{"compound": "monoclinic hafnium oxide", "space_group": "#14", "system": "Si–Nb defect pair (Si_Hf–Nb_Hf), charge +1, atom: Nb with 7 O at 1.94 to 2.25 Å, part of the defect", "method": "DFT-r2SCAN", "Bader charge of Nb (ground state) [e]": 2.84}